Calculated properties

When a chlorine-on-sulfur substitution in tetragonal Hf2Si2SeS [P4mm, no. 99] (substitution level 1/4) is calculated with PBE, the ΔE_sub is 0.9 eV. When an indium-on-silicon substitution (10-fold site) in orthorhombic TiTaSi4 [F222, no. 22] (substitution level 1/24) is calculated with optB88-vdW (remark: doubtful: it includes the strain energy of another functional's geometry), the ΔE_sub is 1.5 eV. When a sulfur-on-nitrogen substitution (next to 3 Hf and 3 Nb) in trigonal HfTaNb2N4 [P3m1, no. 156] (substitution level 1/16) is calculated with MACE-MPA-0 (machine-learned potential), the ΔE_sub is 2.8 eV. We ran PBEsol on a magnesium-on-zinc substitution (site 2 of 3) in monoclinic Cd2Zn3S5 [Cm, no. 8] (substitution level 1/9) and found that its ΔE_sub is -1.2 eV. When a fluorine-on-oxygen substitution (next to 2 Nb) in monoclinic TaNbO5 [P2/m, no. 10] (substitution level 1/20) is calculated with r2SCAN (remark: doubtful: it includes the strain energy of another functional's geometry), the ΔE_sub is 0.1 eV. When an iridium-on-palladium substitution in rhombohedral CaPdBr6 [R-3, no. 148] (substitution level 1/4) is calculated with r2SCAN (remark: doubtful: it includes the strain energy of another functional's geometry), the ΔE_sub is 0.0 eV. When a molybdenum-on-zirconium substitution in rock-salt ZrN (substitution level 1/16) is calculated with PBEsol, the ΔE_sub is 3.2 eV. When a mercury-on-lanthanum substitution in hexagonal AuLaO2 [P63/mmc, no. 194] (substitution level 1/8) is calculated with RPBE (remark: doubtful: it includes the strain energy of another functional's geometry), the ΔE_sub is 8.5 eV. When a phosphorus-on-selenium substitution in trigonal HfSn2S5Se [P3m1, no. 156] (substitution level 1/4) is calculated with PBE (remark: doubtful: it includes the strain energy of another functional's geometry), the ΔE_sub is 1.7 eV. When F substituting for O in TiO2-II [Pbcn] (1 in 16) is calculated with PBE, the ΔE_sub is -0.1 eV. We ran vdW-DF-C09 on a phosphorus-on-tellurium substitution (site 8 of 8) in monoclinic WMo2SnTe8 [Pm, no. 6] (substitution level 1/16) (remark: doubtful: it includes the strain energy of another functional's geometry) and found that its ΔE_sub is 0.3 eV. We ran PET-MAD-S 1.6 (machine-learned potential) on Al substituting for Ge (next to 4 Ge) in Ge3Si [R3m] (1 in 48) and found that its ΔE_sub is 0.0 eV. When a phosphorus-on-selenium substitution in a sheet of Ti4S4TeSe3 (substitution level 1/9) is calculated with LDA (remark: doubtful: it includes the strain energy of another functional's geometry), the ΔE_sub is 1.5 eV. We ran r2SCAN on Sn substituting for In in zinc-blende InSb [F-43m] (1 in 16) (remark: doubtful) and found that its ΔE_sub is 0.7 eV. We ran PET-OMAD-S (machine-learned potential) on a tungsten-on-hafnium substitution in trigonal HfZrTiN3 [P3m1, no. 156] (substitution level 1/4) and found that its ΔE_sub is 3.7 eV. We ran r2SCAN on a tin-on-antimony substitution (site 2 of 6) in monoclinic In2GaSb3 [Pm, no. 6] (substitution level 1/12) (remark: doubtful) and found that its ΔE_sub is 0.8 eV. When an aluminum-on-hafnium substitution (4-fold site) in tetragonal Hf3N4 [I41/amd, no. 141] (substitution level 1/12) is calculated with PET-OMat-S (machine-learned potential), the ΔE_sub is 3.0 eV. We ran optB88-vdW on a tin-on-gallium substitution in zinc-blende GaN (substitution level 1/16) (remark: doubtful: it includes the strain energy of another functional's geometry) and found that its ΔE_sub is 3.0 eV. When C substituting for N (site 1 of 2) in beta-Si3N4 [P63/m] (1 in 16) is calculated with LDA (remark: doubtful: it includes the strain energy of another functional's geometry), the ΔE_sub is 4.6 eV. When a sulfur-on-carbon substitution in trigonal Ti2CrCN2 [P-3m1, no. 164] (substitution level 1/4) is calculated with PBEsol, the ΔE_sub is 0.6 eV. When a hafnium-on-yttrium substitution in tetragonal La3YAs4 [I4/mmm, no. 139] (substitution level 1/4) is calculated with MACE-MPA-0 (machine-learned potential), the ΔE_sub is 1.4 eV. We ran r2SCAN on a zinc-on-gallium substitution (site 2 of 2) in hexagonal Ga2AlAs3 [P63mc, no. 186] (substitution level 1/12) and found that its ΔE_sub is 0.8 eV. We ran LDA on an oxygen-on-nitrogen substitution (next to 6 Sc) in monoclinic Sc5AlN6 [C2/m, no. 12] (substitution level 1/12) (remark: doubtful: it includes the strain energy of another functional's geometry) and found that its ΔE_sub is -2.9 eV. We ran r2SCAN+rVV10 on a vanadium-on-molybdenum substitution in hexagonal SnMoS4 [P-6m2, no. 187] (substitution level 1/4) (remark: doubtful: it includes the strain energy of another functional's geometry) and found that its ΔE_sub is -0.1 eV.